Computed values

sulvanite-type Cu<sub>3</sub>NbTe<sub>4</sub>; r2SCAN+rVV10; magnetic moment: 0.00 μB/atom
V<sub>3</sub>Tc<sub>4</sub>B<sub>3</sub> (space group P6<sub>3</sub>mc); r²SCAN; magnetic moment: 0.00 μB/atom
Th<sub>2</sub>Ir<sub>3</sub>Si<sub>5</sub> (space group Ibam); GGA-PBE; magnetic moment: 0.00 μB/atom
Hf<sub>3</sub>Ni<sub>2</sub>Os<sub>3</sub>B<sub>2</sub> (space group Pmc2<sub>1</sub>); r²SCAN; magnetic moment: 0.04 μB/atom
AlSiO<sub>2</sub>(PO<sub>4</sub>) (space group I222); GGA-PBE; magnetic moment: 0.00 μB/atom
Li<sub>2</sub>SrZnN<sub>2</sub> (space group R-3m); r²SCAN; magnetic moment: 0.00 μB/atom
Sc<sub>2</sub>RuIr (space group Fm-3m); r²SCAN; magnetic moment: 0.00 μB/atom
LaTeBr (space group P2<sub>1</sub>/c); GGA-PBE; magnetic moment: 0.00 μB/atom
Cs<sub>2</sub>PbSeBr<sub>6</sub> (space group I4/m); r2SCAN+rVV10; magnetic moment: 0.00 μB/atom
BaMg<sub>2</sub>P<sub>2</sub> (space group P-3m1); rev-vdW-DF2; magnetic moment: 0.00 μB/atom
CsSn<sub>2</sub>I<sub>6</sub> (space group Fd-3m); r2SCAN+rVV10; magnetic moment: 0.00 μB/atom
Li2CaAmH6 (space group Fm-3m); r²SCAN; magnetic moment: 0.70 μB/atom
GdRhS2 (space group P4/mmm); GGA-PBE; magnetic moment: 0.00 μB/atom
VMnCoB2 (space group Imm2); r²SCAN; magnetic moment: 0.37 μB/atom
Ba2OICl (space group Ima2); r2SCAN+rVV10; magnetic moment: 0.00 μB/atom
MgIn5 (space group P-3m1); r²SCAN; magnetic moment: 0.00 μB/atom